First-principles data

Compound	Method	DOS near E_F (about ±0.4 eV) [states/eV per atom]
δ-HfN	revPBE	0.309